calcite-type InBO3 [R-3c], neutral O vacancy, 40-atom cell, from the pure elements
functional: MACE-MPA-0 (machine-learned potential)
formation energy E_f: 5.91 eV

ordered Ge0.5Si2.5N4 [Pm]
functional: PBE0@PBE
computed largest gap near EF: 6.191 eV
computed electronic gap between occupied and empty levels: 6.191 eV

ZnSiN2(11-20) surface [P3m1], 7.6-Å-thick slab
functional: optB88-vdW
E_surf: 1.22 J m-2

ordered Sn0.5Si0.5O2 [P21], Sn_Si^0, cell size N_atoms = 24
functional: GGA-PBE
average nearest-neighbor outward relaxation at the defect site: 0.316 Å
max. displacement of host atoms: 0.358 Å

Pb3MgO4 [I4mm], sheet, 2L
functional: HSE06@PBE
computed minimum direct energy gap: 3.603 eV

tr6-CaSi2, Sr_Ca, sublattice concentration 1/8
functional: GGA-PBEsol
remark: doubtful: it includes the strain energy of another functional's geometry
ΔE_sub: 0.07 eV

β-GaS, sheet, 1 monolayer
functional: HSE06@PBE
computed minimum direct energy gap: 3.707 eV
experiment: bulk GaS (hexagonal, P63/mmc): smallest direct gap = 3.05 eV

Ti2BC(100) surface [P21/m], 8.7-Å-thick slab
functional: GGA-PBE
remark: doubtful: it includes the strain energy of another functional's geometry
E_surf: 1.60 J m-2

NiPdIr2SiGe3 [Pm]
functional: DFT-LDA
atomic volume: 14.5 Å³/atom

Bi3SbTe6 [Cm], sheet, 2L
functional: PBE+D4
remark: doubtful
EA: 4.43 eV

MgCu2-type Al2Sr [Fd-3m], Al_i^0, cell size N_atoms = 24
functional: GGA-PBEsol
DOS within ~0.4 eV of EF: 0.435 states/eV per atom

zinc-blende InSb [F-43m], Sb_In^0, cell size N_atoms = 32
functional: PBE0
total spin magnetic moment of the cell: 0.000 μ_B
largest local magnetic moment (spin contribution): 0.000 μ_B

Sn2GeSe6, sheet
functional: PBE+D3(BJ)
computed largest gap near EF: 0.381 eV
computed electronic gap between occupied and empty levels: 0.381 eV

ZnMg3S3O [Amm2], Vac_Zn^0, relative to the pure elements, supercell of 32 atoms
functional: GGA-PBEsol
remark: doubtful
formation energy E_f: 3.33 eV

Ti3Se4 [P63/m]
functional: DFT-LDA
DOS within ~0.4 eV of EF: 0.620 states/eV per atom

NiPdSi [P-62m], Ge_Si (next to 3 Ni and 6 Pd), with 11.1% germanium
functional: r²SCAN
DOS within ~0.4 eV of EF: 0.269 states/eV per atom